{"compound": "a single Cu adatom at an A step (with a square microfacet) of Hf(0001)", "method": "PBEsol", "closest Hf contact distance at the base of the step [Å]": 2.62, "size of the Hirshfeld local spin moment at the step foot [μB]": 0.00}